Simulation summary

[r2SCAN meta-GGA] Si3N4 [P63/m], β-Si3N4-type structure, in uniaxial strain normal to (10-10), lateral lattice held: distance between the Si-N neighbours that the load stretches most (at 0% tensile strain) = 1.734 Å, distance between the Si-N neighbours that the load stretches most (at 1.2% tensile strain) = 1.745 Å, distance between the Si-N neighbours that the load stretches most (at 3% tensile strain) = 1.764 Å, distance between the Si-N neighbours that the load stretches most (at 6% tensile strain) = 1.798 Å, distance between the Si-N neighbours that the load stretches most (at 9% tensile strain) = 1.838 Å, distance between the Si-N neighbours that the load stretches most (at 12% tensile strain) = 1.887 Å